La2YMn4Sn4 (space group Immm) | PET-OMat-S (machine-learned potential) (remark: not the ground state) | volume: 23.5 Å³ per atom